| compound | space group | system | theory | remark | result |
|---|---|---|---|---|---|
| BCl3 adsorbed on bare Ta(110) | - | coverage 0.81 per nm², intact | vdW-DF2 | at best metastable, as a reacted form is lower in r2SCAN+rVV10 | shortest bond length between an Cl atom of the adsorbate and an Ta atom of the surface 2.64 Å |
| SiHSiH adsorbed on Ru(10-15) | - | - | rev-vdW-DF2 | an adsorbate has partly split | adsorbate net charge from Bader charge analysis 0.59 e; work-function difference between the surface with and without the adsorbate, one adsorbate per 1.35 nm² 0.05 eV; ω_max of the adsorbate (harmonic) 2069 cm⁻¹ |
| gaseous TiH3 | - | name: titanium trihydride | B2GP-PLYP-D3(BJ)//ωB97X-D3(BJ) | not checked against measurements | vertical ionization energy 8.80 eV; adiabatic IP (cation undergoes rearrangement) 7.01 eV; VEA 0.77 eV; EA_ad 1.09 eV; anion vertical detachment energy 1.37 eV |
| gas-phase dissociation GaCl2(OH2)⁻ (in loosely held pieces) → GaCl(OH2)⁻ (as loosely held pieces) + Cl | - | - | ωB97M-V//ωB97X-D3(BJ) | not checked against measurements | ΔE of dissociation at 0 K 4.99 eV |
| amorphous 10:1:1 indium-gallium-zinc oxide | - | O atom (neighbours In at 2.16 Å (which has 5 O), In at 2.18 Å (5 O), In at 2.29 Å (6 O), In at 2.32 Å (7 O)), melt-quench model no. 2, without defects, 1 eV smearing, energy calibration from the experimental ZnO peak position | r²SCAN with half a core hole | not checked against measurements; a learned potential made the glass | cross section at the 1st of 2 maxima in the O K-edge NEXAFS spectrum 1.48 Mb; O K-edge absorption cross section at the 2nd of 2 peaks 1.03 Mb |
| gaseous FeH(CO)3⁺ | - | cation of: tricarbonylhydridoiron | ωB97M-V//ωB97X-D3(BJ) | - | ground state multiplicity M 3 |
| a 6-atom Re cluster on bare α-Al2O3(0001) | - | lowest form found, unreacted with the surface | r²SCAN+rVV10 | this method missed its lab check; the flat form isn't level | binding energy per atom relative to isolated adatoms (positive = bound) 3.43 eV; dissociation energy for loss of one atom as an isolated adatom 4.97 eV; ΔE per atom relative to bulk metal 2.84 eV; E_bind per atom, free-atom reference (positive = stable) 5.12 eV; splitting energy into 4-atom + 2-atom adsorbed clusters 5.29 eV; splitting energy into 3-atom + 3-atom adsorbed clusters 5.99 eV |
| O vacancy with added H and F near the interface of amorphous Al2O3 on bixbyite In2O3(001) | - | 0.1 Å into the a-Al2O3 from interface 1 | HSE06 | one site in one model; shallow levels aren't counted | stable net charge for EF anywhere between Ev and Ec of bixbyite In2O3 2 e |
| acetic acid adsorbed on hydroxylated wurtzite ZnO(10-10), with 3.0 terminal OH, 3.0 bridging OH and 3.0 H2O per nm² | - | adsorbed as the whole molecule, 0.75 per square nanometre | r²SCAN+rVV10 | at best metastable, as a reacted form is lower in r2SCAN+rVV10 | shortest hydrogen bond (O-H···O), adsorbate H to acceptor 1.52 Å; largest change in d(O–H) from the free to the adsorbed molecule 0.065 Å; largest change in d(C–O) from the free to the adsorbed molecule -0.052 Å; largest change in d(C–H) from the free to the adsorbed molecule 0.007 Å |
| clean (100)-oriented TiN surface | - | trimethylamine adsorbed, 1.16 nm² surface unit cell | r²SCAN+rVV10 | - | Δμz of the cell on adsorption, with z along the outward normal and positive meaning positive end outward 0.36 e Å; ΔΦ_ads -0.57 eV; ZPE correction to the adsorption energy 0.06 eV; adsorption entropy ΔS_ads at 250 °C and 1 bar, harmonic approximation -165 J/(mol K) |
| isolated Au adatom on an unsupported 1T-HfS2 monolayer | - | - | rev-vdW-DF2 | depends on the cell's size; such values missed their lab check | acceptor ionization energy (0/−1) 1.34 eV; E_CBM - E(0/−1) -0.12 eV; (0/-1) transition level referenced to vacuum -5.18 eV |
| Cu2O(100) with 5.6 bridging OH/nm² (model of native copper oxide) | - | WF6 adsorbed, 1.43 nm² surface unit cell, gas-phase pressure of 10 Pa | transition-state theory on HSE06-D3(BJ)//r²SCAN+rVV10 | not checked against measurements | log10 θeq of the intact molecule at 250 °C, neglecting reactions -7.3 |
| bare Pt(111) slab | - | reaction MoCl5 → MoCl4* + Cl* at a full inhibitor layer of (dimethylamino)trimethylsilane (bound by SiMe3(NMe2) → SiC5H14N* + ½ H2; 1.8 per nm²), less one molecule per cell,, 1.67 nm² surface unit cell, gas-phase pressure of 10 Pa | transition-state theory on r²SCAN+rVV10 | not checked against measurements; an unconfirmed saddle; with estimated vibrations | Arrhenius Ea of the reaction from the adsorbed state at 400 °C 0.14 eV; log₁₀ of the Arrhenius prefactor for the surface reaction starting from the adsorbed state, in s⁻¹, at 400 °C 13.2; log10 of the surface reaction rate constant relative to the adsorbed state, k in s⁻¹, T = 400 °C 12.2; log10 of the rate constant of the reverse reaction in s⁻¹ at 400 °C 11.1; log10 of the gross forward rate per site in s⁻¹ at 400 °C, not corrected for the reverse reaction 4.1 |
| reaction IrCl(CO)3(g) + 1/2 SiH4(g) → Ir(s) + 1/2 SiCl2(g) + 3 CO(g) + H2(g) | - | - | ωB97M(2) with measured sublimation enthalpies | the same calculation in ωB97M-V missed its lab check | ΔH_rxn(298 K) 1.79 eV |
| vanadium-doped 2H-WSe2 (P63/mmc) at a doping level of 5.0×10²⁰ atoms/cm³ (3.12% W-site substitution) | - | layered bulk crystal, periodic neutral dopants, pristine r2SCAN+rVV10 cell, no SOC | r²SCAN on r²SCAN+rVV10 geometries | not checked against measurements | VBM energy of the doped crystal relative to the pristine VBM, after alignment at the host cores 0.066 eV; valence-band-edge spectral weight after doping 96 %; V-projected weight of the valence-band edge 7.2 %; change in CBM energy due to doping, with the host atom cores as reference 0.026 eV; unfolded weight at the conduction band edge Ec 99 %; atom-projected weight of V at the conduction band edge EC 3.4 % |
| β-Ga2O3 (010), clean surface | - | reaction Ga* + Hhfac(g) → Ga(hfac)* + H* (on O) at a top Ga atom (originally bonded to 3 O), surface unit cell of 1.37 nm² | rev-vdW-DF2//r²SCAN+rVV10 | not checked against measurements; the surface is metastable, as it has a lower form | ligand-uptake reaction energy -2.60 eV |
| gas-phase silyl group transfer between RhCl(CO)2 and SiHCl3 producing Rh(SiCl3)(CO)2 and HCl | - | - | ωB97X-D3(BJ) | - | entropy of reaction at 298 K and 1 bar -25.1 J/(mol K); ΔZPVE from reactants to products -7.2 kJ/mol |
| Ni(acac) adsorbed on Al/Ni-terminated NiAl(110) precovered with 12.8 Al per nm² | - | 0.94 nm² cell, acac: acetylacetonate | r²SCAN+rVV10//rev-vdW-DF2 | the same calculation in rev-vdW-DF2 missed its lab check on clean surfaces; an adsorbed state may be short-lived | E_f (vs. Ni(s), CH4(g), H2O(g), H2(g)) 3.59 eV |
| vacuum-separated ZrO2 (110) slab containing 4 cation planes and constructed from the tetragonal structure (space group P42/nmc) | - | indexed with a = 3.6 Å, b = 3.6 Å, c = 5.2 Å, 2 × (O → 2 F) per 26 Å² surface cell on each side | r²SCAN+rVV10 | not checked against measurements; the film left that phase as it relaxed, and what it became depends on the search | interlayer spacing between cation layers 1 and 2 (numbered from the surface, averaged over both faces) 2.835 Å; interlayer spacing between cation layers 2 and 3 (numbered from the surface, averaged over both faces) 2.348 Å |
| HfZrO4 | Pc | Ga on Hf's site next to a vacancy of O, an ordered alloy, in its lowest form at each charge | DD-r²SCAN | not checked against measurements | ΔV_rel (q = +1, EF = EV) -3.3 Å^3; relaxation volume for q = +1, EF at the CBM -1.2 Å^3; change in formation energy per unit tensile biaxial strain in the (001) plane for charge state +1 with the Fermi level at the valence band maximum 103 meV/%; ∂E_form/∂ε for [100] uniaxial loading with free lateral relaxation, tensile strain positive, charge +1, Fermi energy at the VBM 26 meV/% |
| amorphous SiO2 film surface with an areal OH density of 4.1/nm² | - | reaction O-[C6H15Si]* + MoO2Cl2 → O-MoOCl2(O[C6H15Si])* at a full inhibitor layer of butyl(dimethylamino)dimethylsilane (bound by SiMe2(nBu)(NMe2) + H* → SiC6H15* + C2H7N; 2.1 per nm²), less one molecule per cell,, 1.45 nm² surface unit cell, gas-phase pressure of 10 Pa | transition-state theory on ωB97M-V//r²SCAN+rVV10 | not checked against measurements; an unconfirmed saddle; one patch of a glass that a learned potential made; the slab has a lower form; with estimated vibrations | log10 of the surface reaction rate constant relative to the adsorbed state, k in s⁻¹, T = 400 °C 0.7 |
| Mn + Bi system (two neutral atoms in free space) | - | lowest electronic state found, head-on collision, vs. center-of-mass energy | scalar-relativistic PBE0 | not checked against measurements | classical turning point at 1000 eV 0.662 Å; classical turning point at 3000 eV 0.4799 Å |
| InP | - | sodium interstitial defect, in the lowest-energy configuration along its migration path | r²SCAN | this method missed its lab check | ΔV_rel (q = +1, EF = EV) 17.0 Å^3; relaxation volume for q = +1, EF at the CBM 30.7 Å^3 |
| amorphous In-Ga-Zn oxide (In:Ga:Zn = 1:3:6) | - | O atom (bonded to 1 Ga and 3 Zn at 1.83 to 2.04 Å), defect-free, quenched sample 3 | LAK on r²SCAN geometries | such values missed their lab check; a learned potential made the glass | NQCC C_Q for ¹⁷O 2.58 MHz |